Calculated properties

| Crystal | Space group | Case | Theory | Interatomic distance of the most elongated Zn-S neighbor pair at 17.5% applied shear strain [Å] | Interatomic distance of the most elongated Zn-S neighbor pair at 21% applied shear strain [Å] | Interatomic distance of the most elongated Zn-S neighbor pair at 24.5% applied shear strain [Å] | Interatomic distance of the most elongated Zn-S neighbor pair at 28% applied shear strain [Å] | Interatomic distance of the most elongated Zn-S neighbor pair at 30.2% applied shear strain [Å] | Interatomic distance of the most elongated Zn-S neighbor pair at 31.5% applied shear strain [Å] |
|---|---|---|---|---|---|---|---|---|---|
| ZnS | P6₃mc | wurtzite structure, in shear on (0001) along [1-100], other stresses relaxed | r2SCAN | 2.376 | 2.396 | 2.421 | 2.458 | 2.488 | 2.514 |